Computed values

HfTiN (space group Pmn21), (100) surface, 4.7 Å film | BLYP | work function: 2.65 eV
La2SO6 (space group C2/c, #15) | DFT (PBEsol) | shortest distance between two atoms: 1.481 Å